crystal	system	functional	remark	result
clean (0001) face of Al2O3 in the alpha phase	surface Al atom (bonded to 3 O, and to N of the adsorbate; 0.3 Å above the adsorbate-free surface's top heavy atom) beside intact adsorbed HNMe2, coverage = 0.73/nm2	PBEsol ΔSCF on r²SCAN+rVV10 geometries	-	ΔE_B(Al 2p3/2) relative to the substrate line -0.38 eV
O⁺ fragment ion production via e⁻ + TaO(NH2) → Ta(NH2) + O⁺ + 2e⁻ in the gas phase	-	CCSD(T)//ωB97X-D3(BJ)	not checked against measurements	reaction threshold energy from thermochemistry at 0 K 21.63 eV
Au on Se's site in free-standing monolayer 2H-MoSe2	-	dielectric-dependent range-separated hybrid r²SCAN	such values missed their lab check	ε(+/0) − E_v 0.97 eV; E_c − ε(+/0) 1.47 eV; Fermi-level position of the +1/0 charge-state transition, with the vacuum level as zero -5.02 eV; ε(0/-) − E_v 1.80 eV; E_c − ε(0/-) 0.64 eV; Fermi-level position of the 0/-1 charge-state transition, with the vacuum level as zero -4.19 eV
4H-SiC	C-site Cl, at the h site of C, total magnetic moment 0 μ_B for q = +3 and 1 μ_B for q = +2, metastable configuration for q = +3	DFT (r2SCAN)	this method missed its lab check	ε(3+/2+) − E_v 1.31 eV; E_c − ε(3+/2+) 1.29 eV